{"formula": "PtPd6Au2", "sg": "C2/m", "case": "(100) surface, 16.7 Å film", "xc": "r2SCAN+SOC", "density of states within about 0.2 eV of the Fermi level [states/eV per atom]": 1.403}
{"formula": "β-ytterbium orthoborate", "case": "Al at the B position, sublattice concentration 1/8", "xc": "MACE-MPA-0 (machine-learned potential)", "substitution energy [eV]": -0.7}
{"formula": "Ni-Cu-Sn compound NiCu₂Sn₄", "sg": "C2/m", "case": "(010)-oriented surface, slab thickness = 10.3 Å", "xc": "MACE-MPA-0 (machine-learned potential)", "surface energy [J/m2]": 0.7}
{"formula": "pyrite-type GeN2", "sg": "Pa-3", "case": "Au substituting for Ge, 1 in 8", "xc": "LDA", "remark": "doubtful: it includes the strain energy of another functional's geometry", "substitution energy [eV]": 4.0}